At the PBEsol+DMFT level, CrCoB [Fmmm] shows a largest lasting moment of a d shell in the paramagnet of 0.324 μB and a largest instantaneous moment of a d shell of 1.899 μB.
According to PBEsol+DMFT, tetragonal VNi2Zn3 [P4/mmm, tetragonal] has a largest lasting moment of a d shell in the paramagnet of 0.681 μB, a largest instantaneous moment of a d shell of 2.106 μB and a mass enhancement of the quasiparticles of 1.532.
At the PBEsol+DMFT level, TiNi2Cu [Pmmn] shows a largest lasting moment of a d shell in the paramagnet of 0.089 μB, a largest instantaneous moment of a d shell of 1.631 μB and a mass enhancement of the quasiparticles of 1.243.
At the PBEsol+DMFT level, tetragonal Ti2CrCN2 [I4mm, tetragonal] (remark: not the ground state) shows a largest lasting moment of a d shell in the paramagnet of 2.394 μB and a largest instantaneous moment of a d shell of 2.800 μB.
According to PBEsol+DMFT, tetragonal Co2Ni5Ir [I4/mmm, tetragonal] has a largest lasting moment of a d shell in the paramagnet of 1.089 μB, a largest instantaneous moment of a d shell of 1.707 μB and a mass enhancement of the quasiparticles of 2.337.
At the PBEsol+DMFT level, a neutral native hydrogen interstitial (H_{i}) in rhombohedral H6Cu3NiO6Cl2 [R-3m, rhombohedral] (supercell size: 36 atoms) shows a largest lasting moment of a d shell in the paramagnet of 1.852 μB and a largest instantaneous moment of a d shell of 1.889 μB.
At the PBEsol+DMFT level, a (100)-oriented tetragonal CoPd3 surface [I4/mmm, tetragonal] (film thickness 3.8 Å) shows a largest lasting moment of a d shell in the paramagnet of 1.958 μB and a largest instantaneous moment of a d shell of 2.062 μB.
According to PBEsol+DMFT, orthorhombic Sc2TiO5 [Cmc21, orthorhombic] has a largest lasting moment of a d shell in the paramagnet of 0.000 μB and a largest instantaneous moment of a d shell of 1.166 μB.
According to PBEsol+DMFT, BaMn2Bi2 [I4/mmm] (remark: not the ground state) has a largest lasting moment of a d shell in the paramagnet of 3.934 μB and a largest instantaneous moment of a d shell of 4.007 μB.
At the PBEsol+DMFT level, a nickel-for-iridium substitution (Ni_{Ir}) in cubic Ir3In7 [Im-3m, cubic] (1/12 substitution) shows a largest lasting moment of a d shell in the paramagnet of 0.061 μB and a largest instantaneous moment of a d shell of 0.972 μB.
According to PBEsol+DMFT, Ti substituting for Zr (8-fold site) in ZrNiCuAl [P-6m2] (1 in 8) has a largest lasting moment of a d shell in the paramagnet of 0.228 μB and a largest instantaneous moment of a d shell of 1.647 μB.
At the PBEsol+DMFT level, a copper-for-zinc substitution (Cu_{Zn}) (site 2 of 3) in orthorhombic Mg2Zn5O7 [Immm, orthorhombic] (with 20% copper) shows a largest lasting moment of a d shell in the paramagnet of 0.874 μB and a largest instantaneous moment of a d shell of 0.945 μB.
At the PBEsol+DMFT level, a (001)-oriented orthorhombic ZrCoSi surface [Pnma, orthorhombic] (film thickness 10.6 Å) shows a largest lasting moment of a d shell in the paramagnet of 0.278 μB, a largest instantaneous moment of a d shell of 1.420 μB and a mass enhancement of the quasiparticles of 1.242.
According to PBEsol+DMFT, a neutral Hf-on-Nb antisite (next to 4 C and 2 N) in Hf4Nb2C3N3 [P2/m] (24-atom cell) has a largest lasting moment of a d shell in the paramagnet of 0.124 μB and a largest instantaneous moment of a d shell of 1.649 μB.
According to PBEsol+DMFT, a (110)-oriented tetragonal Ir4CoAl5 surface [P4/mmm, tetragonal] (film thickness 4.2 Å) has a largest lasting moment of a d shell in the paramagnet of 0.833 μB, a largest instantaneous moment of a d shell of 1.514 μB and a mass enhancement of the quasiparticles of 1.765.
At the PBEsol+DMFT level, the (100) surface of LuMn2Ge2 [I4/mmm] (7.7 Å film) shows a largest lasting moment of a d shell in the paramagnet of 2.995 μB and a largest instantaneous moment of a d shell of 3.261 μB.
According to PBEsol+DMFT, the (001) surface of YCo2In [Pmma] (21.2 Å film) has a largest lasting moment of a d shell in the paramagnet of 0.725 μB, a largest instantaneous moment of a d shell of 1.563 μB and a mass enhancement of the quasiparticles of 1.883.
At the PBEsol+DMFT level, a (110)-oriented tetragonal Fe4CoPt2Ni surface [P4mm, tetragonal] (film thickness 3.8 Å) shows a largest lasting moment of a d shell in the paramagnet of 2.919 μB and a largest instantaneous moment of a d shell of 3.034 μB.
At the PBEsol+DMFT level, trigonal Co5Ag3 [P3m1, trigonal] shows a largest lasting moment of a d shell in the paramagnet of 1.590 μB and a largest instantaneous moment of a d shell of 1.860 μB.
At the PBEsol+DMFT level, tetragonal SrNiSn3 [I4mm, tetragonal] shows a largest lasting moment of a d shell in the paramagnet of 0.040 μB, a largest instantaneous moment of a d shell of 0.936 μB and a mass enhancement of the quasiparticles of 1.075.
According to PBEsol+DMFT, C substituting for O (6-fold site) in T′-La2CuO4 [I4/mmm] (1 in 20) has a largest lasting moment of a d shell in the paramagnet of 0.029 μB and a largest instantaneous moment of a d shell of 0.556 μB.
At the PBEsol+DMFT level, tetragonal Ti4VGa5 [P4/mmm, tetragonal] shows a largest lasting moment of a d shell in the paramagnet of 0.306 μB, a largest instantaneous moment of a d shell of 1.879 μB and a mass enhancement of the quasiparticles of 1.304.
According to PBEsol+DMFT, an aluminum-for-gallium substitution (Al_{Ga}) in tetragonal Ti5Ru4Ga [P4/mmm, tetragonal] (1/4 substitution) has a largest lasting moment of a d shell in the paramagnet of 0.133 μB and a largest instantaneous moment of a d shell of 1.612 μB.
At the PBEsol+DMFT level, TiVRhGa [F-43m] shows a largest lasting moment of a d shell in the paramagnet of 2.575 μB and a largest instantaneous moment of a d shell of 2.922 μB.